According to r²SCAN+rVV10, polar orthorhombic (Pca21) ZrO2 with Sc on 12.5% of the cation sites and compensating vacancies on 3.12% of the O sites ((001) film at 0% biaxial strain, one quasi-random Zr28Sc4O62 cell, single domain, axis 1 the long one and 3 along the polarization as counted from fluorite) (remark: not checked against measurements) has an e31 of 1.30 C/m2, an e32 of -1.65 C/m2, an e15 of 0.10 C/m2 and an e24 of 0.88 C/m2. At the r²SCAN+rVV10 with HSE06 band edges level, Bi on Se's site in 2H-MoSe2 (P63/mmc) (remark: this method missed its lab check) shows a maximum stable charge state of 0.00 e and a lower end of the stable charge-state range of -1 e. According to optB88-vdW//rev-vdW-DF2, the reaction Mo(CH2CHCH2)Cp(CO)2* + H* → Mo(CH2CHCH2)(CO)2* + CpH* on Mo(321) precovered with 10.8 H per nm² (slab area 1.67 × 10⁻¹⁴ cm² per cell) (remark: the same calculation in rev-vdW-DF2 missed its lab check on clean surfaces' barriers; an adsorbate's ring lies on the surface, and has nearly left its metal; the barrier may be too high, as the path starts above the reactants' lowest state; a lower path, on which other bonds change too, may exist; the barrier may be too low, as DFT didn't follow the whole path; DFT didn't follow the whole path) has an E_act vs. separately adsorbed reactants of 1.63 eV. According to rev-vdW-DF2, the reaction Rh(hfac)(CO)2* → Rh(CO)2* + hfac* on Rh(211) precovered with 5.6 CO per nm² (1.78 nm² cell, hfac: hexafluoroacetylacetonate) (remark: the barrier may be too high, as the path starts above the reactants' lowest state; DFT didn't follow the whole path) has a TS Rh···O distance (bond cleavage) of 2.28 Å, a magnitude of the imaginary vibrational wavenumber at the saddle point, slab kept rigid of 55 cm-1, a net charge on the adsorbate at the saddle point (Bader partitioning) of -0.64 e and a ZPVE correction to the forward barrier height of -0.03 eV. At the HSE06+D3(BJ) level, a Se vacancy with added 2 F near the interface of amorphous Al2O3 on monolayer WSe2 (at a depth of 1.6 Å in single-layer WSe2 from interface 1) (remark: one site in one model; a metastable level; the passivant doesn't stay bonded at the defect; this method missed its lab check) shows a -2/-3 transition energy above the valence-band top of single-layer WSe2 of 1.53 eV. According to DFT (r2SCAN), the Mn-F pair (Mn on Co's site and F off-centre on a vacant Co site) in Co (Fm-3m, no. 225) (108-site supercell, pair separation 2.05 Å, lattice-site separation 2.48 Å, 2 common host neighbors, F coordinated by 2 Co) has a closest F-Co contact of 2.08 Å and an off-centre shift of fluorine relative to its lattice site of 0.64 Å. According to DFT (r2SCAN), a single Ir impurity in OSG (SiCOH) with a CH3/Si ratio of 1 (in charge state +1, mean value across supercells) (remark: the glass is a bond-switching model; a saddle is unconfirmed) has a QTAIM charge of Ir at the transition state of migration of 0.45 e, a net spin moment at the migration saddle point of 0.0 μ_B, a minimum Ir–neighbour separation at the saddle point of the migration path of 1.67 Å and a host strain energy at the saddle point of the hop of 8.14 eV. At the LAK on r²SCAN geometries level, a Zn atom (bonded to 4 O; 2.27 Å from the defect) at interstitial H (charge +1; as a hydroxyl; nearest metals Zn at 2.3 Å, Zn at 2.5 Å, Zn at 2.5 Å, Zn at 2.6 Å and Ga at 2.8 Å) in amorphous In-Ga-Zn oxide (In:Ga:Zn = 2:1:3) (remark: such values missed their lab check; a learned potential made the glass; the sign means little, as η is near 1) shows a ⁶⁷Zn quadrupole coupling constant (C_Q) of 26.1 MHz. At the r²SCAN-D4/SMD//B3LYP-D4 with 12 explicit outer waters level, H⁺ release from [Cr(C2H7O7P2)(H2O)5]²⁺ yielding [Cr(C2H6O7P2)(H2O)4]⁺ + H2O in water (ligand, in any protonation state: 1-hydroxyethane-1,1-diphosphonate) (remark: the same calculation in ωB97M-V/SMD missed its lab check; the method's mean absolute error on like measurements is 2.6 log units) shows a pK_a at 25 °C of -2.5. According to HSE06-D3(BJ)//r²SCAN+rVV10, the reaction O-H* + O-AlMeCl* → (O)2AlCl* + CH4 (later ligand exchange; following O-H* + AlMe2Cl → O-AlMeCl* + CH4; the grafted Al is bonded to one O and one OH of the surface) on hexagonal La2O3(0001) hydroxylated to 10.0 OH/nm² (slab model with a 1.20 nm² lateral cell) (remark: not checked against measurements; includes a rearrangement after desorption) has an E_des of the gaseous product of -0.44 eV. At the rev-vdW-DF2 level, the reaction cyclo[CCHCHCHCH]* → cyclo[CCCHCHCH]* + H* on Si-terminated PtSi(011) (axes b < a < c) precovered with 12.7 Pt per nm² (slab area 1.58 × 10⁻¹⁴ cm² per cell) (remark: this method missed its lab check on clean surfaces' barriers; the surface itself rearranges; the layer rearranges into a lower form than its reference; an adsorbed state may be short-lived; the layer has a lower arrangement that the search missed; counts from the reactant's rearranged layer; the top may be too high, as its layer is in a higher form than the reactant's; the layer is metastable) shows a reaction barrier measured from the adsorbed reactant of 1.08 eV. At the r²SCAN on HSE06 geometries level, Zr(Al)-La(Al) in alpha-Al2O3 (R-3c, no. 167) (charge +2, spin 1/2, about C1 symmetry, nucleus: O with 4 Al at 1.85 to 1.97 Å, 2.58 Å from the atom with the most spin) (remark: in a test radical the isotropic part was over 25% off the all-electron value) shows an isotropic part of the ¹⁷O hyperfine tensor of -5.01 MHz and a ¹⁷O anisotropic hfi parameter (A∥ − a)/2 of -6.22 MHz. At the hybrid DFT (HSE06) level, Zn(Al)-Ti(Al) in w-AlN (charge +1, spin 1/2, about Cs symmetry, nucleus: N with 4 Al at 1.89 to 1.90 Å, 2.93 Å from the atom with the most spin) shows a smallest-magnitude principal value of the ¹⁴N hyperfine tensor of 0.03 MHz, a principal component of A(¹⁴N) with the second-largest magnitude of 0.07 MHz, a largest-magnitude principal value of the ¹⁴N hyperfine tensor of 8.27 MHz and a part of the ¹⁴N hyperfine constant a_iso due to core-electron spin polarization of -2.62 MHz. At the r²SCAN on HSE06 geometries level, Al on Zr's site next to interstitial H in HfZrO4 (Pc) (polar orthorhombic phase, Hf and Zr in alternate (001) planes, charge -1, spin 1/2, about C1 symmetry, nucleus: Zr with 7 O at 2.09 to 2.48 Å, with the most spin) (remark: hardly checked against measurements for such a metal; this charge is never the stable one; the orbital term is left out, and may be large; the isotropic part lacks core polarization; in a test radical the isotropic part was over 25% off the all-electron value) shows a ⁹¹Zr anisotropic hyperfine coupling constant b (A∥ = a + 2b) of -10.8 MHz. At the r²SCAN+rVV10//rev-vdW-DF2 level, NH2 adsorbed on Ru(10-15) precovered with 1.8 acac per nm² (1.69 nm² cell, acac: acetylacetonate) (remark: the same calculation in rev-vdW-DF2 missed its lab check on clean surfaces; the clean surface's cell may differ in width) shows an adsorption energy difference from the bare surface (positive if weaker) of -0.16 eV. At the ωB97X-D3(BJ) level, the transition state of the gas-phase ligand exchange VOCl3 + SiH3N(CH3)2 → VO(N(CH3)2)Cl2 + SiH3Cl (on the S = 0 spin surface) shows a r(V–Cl) for the bond being broken of 2.49 Å, a Mayer bond order of the breaking V–Cl bond of 0.53, a r(Si–N) for the bond being broken of 2.12 Å, a Mayer bond order of the breaking Si–N bond of 0.47, a V-N distance (forming bond) of 1.96 Å and a Mayer bond order between the bond-forming V and N atoms of 0.77. According to HSE06 at r²SCAN's lattice, H(i) in cubic BAs (F-43m, no. 216) (charge 0, C3v symmetry, local vibrational mode: the highest of 4, mainly a stretch of B-H) (remark: rough, as the stretch pulls hard on its neighbours) has a harmonic wavenumber for a supercell of 64 lattice sites with single-k-point sampling of 2397 cm-1. At the r²SCAN molecular dynamics level, one impact of a neutral 25 eV Ar atom on initially clean buckled-dimer Si(100)-p(2×2) with 13.5 F atoms added per nm² (incident along the normal, aimed at a point 0.1 Å from the highest atom, which is F, on a line that passes 0.10 Å from F 1.0 Å above the top and 1.01 Å from Si 0.2 Å below the top, slab at 0 K) (remark: the slab is thin for this impact; one trajectory, not a mean) shows a maximum depth d_max of Ar below the topmost host atom (negative above it) of -0.31 Å. At the DFT (r2SCAN) level, a free-standing 0.87 nm thick (111) film of TiSi2 (Fddd, no. 70) (a the shortest and c the longest lattice parameter, 14-atomic-layer film, Si-terminated top and bottom by a cut 0.28 Å above the next Si layer, F coverage of 4.4 atoms/nm² as an ordered layer on the top face, temperature 300 K, transport direction [1-10], partitioned by atomic-sphere projection) shows a G_layer/G_total (ballistic, layer 12 from the top, Si) of 3.8 %, a G_layer/G_total (ballistic, layer 13 from the top, Si) of 4.2 % and a G_layer/G_total (ballistic, layer 14 from the top, Si) of 3.5 %. According to r²SCAN-D4//ωB97X-D3(BJ), the pre-reaction complex of the gas-phase ligand exchange W(CH3)3F3 + Al(CH3)3 → W(CH3)4F2 + Al(CH3)2F (singlet state) (remark: not checked against measurements) has a ΔH(298 K) relative to separated reactants of -57.3 kJ/mol. At the optB88-vdW on rev-vdW-DF2 geometries level, an ordered monolayer of the amine C18H39N (R-NH2 → RNH2*, R = octadecyl) on clean aluminum (111) surface (remark: this kind of calculation missed its lab check) shows a SAM packing density with the lowest energy per adsorbate (3.63 vs 4.15 vs 4.84) of 3.63 molecules/nm². According to DFT (r2SCAN), Mg(In) in bixbyite In2O3 (In site type: 6 × O at mean 2.19 Å, spin polarization 2 μB at q = +1 and 1 μB at q = 0) (remark: the same atoms are lower as another defect; one charge would lose its carrier to a band; from an extrapolated curve; such values missed their lab check) has a lattice relaxation energy in charge state +1, starting from the relaxed structure of charge state 0 of 0.26 eV and a HR factor, q = +1, starting at the q = 0 geometry of 4.7. According to ωB97X-D3(BJ), the saddle point for the gas-phase SiH3I + AlH3 → SiH4 + AlH2I ligand-exchange reaction (on the S = 0 spin surface) has a magnitude of the imaginary vibrational frequency of 251 cm-1, a Si–Al distance for the extra bond between the two reactants of 2.98 Å, a Mayer bond order of the extra silicon–aluminum bond connecting the two reactant fragments of 0.20 and a Σq_Hirshfeld (atoms of reactant 1) of 0.07 e. At the PBEsol on rescaled r²SCAN geometries level, P trapped at a vacancy of Si in IrSi (Pnma) (remark: not checked against measurements; the lowest interstitial has a host atom off its site, which may take a high barrier to reach; in the undisturbed crystal it would dissolve less, bind to vacancies more strongly and perhaps move faster) shows a log₁₀ c_v for 50% P trapping at 100 °C (c_v in vacancies per host atom) of -72.6, a log₁₀ c_v for 50% P trapping at 400 °C (c_v in vacancies per host atom) of -40.2 and a log₁₀ c_v for 50% P trapping at 800 °C (c_v in vacancies per host atom) of -25.1. According to r²SCAN ΔSCF on r²SCAN+rVV10 geometries, a C atom (in C6H16HfN2O; bonded to 2 H, N and C; one of 2 alike) of the adsorbed product of the step O-Hf(NEtMe)3* + O → O-HfO(NEtMe)2* + NEtMe (earlier: Hf(NEtMe)4 binds at O-H and loses NEtMe as HNEtMe) on α-cristobalite SiO2(101) surface with 4.9 single silanol groups per nm² (at a coverage of 0.61/nm²) (remark: its lab check passed, but had no case like this; the product may have lower forms) has a BE(C 1s) relative to E_vac of the surface prior to adsorption (single-line experimental calibration) of 291.41 eV. At the rev-vdW-DF2 with HSE06 band edges level, Pb(In) in ordered In0.25Al0.75P (P-43m, no. 215) (atomically ordered alloy, each species in equilibrium with its pure elemental phase) (remark: not checked against measurements) shows a defect formation energy at mid-gap of 1.36 eV and a stable charge state q at midgap E_F of 1 e. According to transition-state theory on HSE06//r²SCAN+rVV10 with r²SCAN+rVV10's prefactor, a single Al adatom on monolayer 1T-ZrS2 (remark: the same calculation in r2SCAN+rVV10 missed its lab check on barriers; the program warned about an electronic state; may depend on the cell and k-mesh; only a scale, as the barrier is under 3 kT) has a hopping rate per path in the easiest direction at 400 °C of 2.2e+11 s⁻¹. According to HSE06 (relaxed in HSE06) + transition-state theory with r²SCAN prefactors, H at an interstitial site in amorphous Sn-Zn oxide (Sn:Zn = 1:2 at. ratio) (mean value over samples) (remark: a learned potential made the glass; the activation energy is too high, to judge by measurements on In-Ga-Zn oxides) has a log10 defect diffusivity (cm²/s), 100 °C, E_F at conduction band minimum, trapping at q = -1 of -16.6, a log10 defect diffusivity (cm²/s), 200 °C, E_F at conduction band minimum, trapping at q = -1 of -13.4, a log10 defect diffusivity (cm²/s), 300 °C, E_F at conduction band minimum, trapping at q = -1 of -11.4 and a log10 defect diffusivity (cm²/s), 400 °C, E_F at conduction band minimum, trapping at q = -1 of -9.9. At the DFT (r2SCAN) level, a Si dangling bond (backed by three O) with added F near the interface of SiO2 on Si0.75Ge0.25(001) strained to Si (3.6 Å into the a-SiO2 from interface 2) (remark: one site in one model; shallow levels aren't counted; a lower structure may be missing) shows a defect charge q stable over the whole Si0.75Ge0.25 bandgap of 0.00 e. At the detailed balance with unit sticking on optB88-vdW//rev-vdW-DF2 level, CH2NH adsorbed on the Al/Ru-terminated RuAl(110) surface (remark: the same calculation in rev-vdW-DF2 missed its lab check on binding energies) shows a log10(k_des/s⁻¹) at 200 °C of -1.2, a log10(k_des/s⁻¹) at 300 °C of 2.1 and a log10(k_des/s⁻¹) at 400 °C of 4.4. At the DD-PBE0 on HSE06 geometries level, V(Ge)-Sb(Ge) in Ge-I (at the measured lattice, charge -2, spin 1/2, about Cs symmetry, nucleus: Ge with 4 Ge at 2.45 to 2.49 Å, 4.3 Å from the atom with the most spin, mean of 2 alike) (remark: probably depends on the cell's size) shows a site spin magnetisation (Voronoi-cell integration) of 0.031 electrons. At the DFT (r2SCAN) level, S(Zn) in zinc-blende ZnS (in the q = +2 charge state) (remark: such values missed their lab check, which had only other elements) shows an initial-state Zn 2p BE shift vs. pristine bulk (one atom, 3.7 Å from defect center) of 1.29 eV, an initial-state Zn 2p BE shift vs. pristine bulk (one atom at 4.0 Å from the defect center, lower-valued of 2 distinct environments there) of 0.55 eV, a Zn 2p BE(defective) − BE(pristine), initial state only, single atom, higher-valued of 2 kinds of site at 4.0 Å from the defect centre of 0.66 eV, an initial-state Zn 2p core-level binding-energy shift relative to the perfect crystal, averaged over 2 atoms 4.1 Å from the defect center of 0.83 eV, an initial-state S 2p core-level binding-energy shift relative to the perfect crystal, averaged over 2 atoms 4.2 Å from the defect center of 0.89 eV and an initial-state Zn 2p BE shift vs. pristine bulk (one atom at 4.6 Å from the defect center, lower-valued of 2 distinct environments there) of 0.46 eV.